We ran r²SCAN on In substituting for Hf near the a-HfO2/a-InGa3Zn2O8 interface (site 2.2 Å deep on the a-HfO2 side of interface 2, coordinated by 6 O, EF = E_VBM(a-InGa3Zn2O8), μ_In from tetragonal In and μ_Hf from hcp Hf) (remark: one site in one model; not checked against measurements) and found that its ΔEf, charge state 0 is 7.43 eV and its ΔEf, charge state -1 is 7.61 eV.